{"compound": "amorphous Al2O3 between Ru(0001) electrodes", "system": "Ru atom (bonded to 9 Ru at 2.54 to 2.78 Å and 2 Al at 2.61 to 3.08 Å; in the electrode's outer plane) in a stack", "method": "DFT-r2SCAN", "remark": "one small model of the interface; the stack has a lower, rebuilt form", "ground-state atoms-in-molecules (AIM) charge on Ru [e]": -0.30}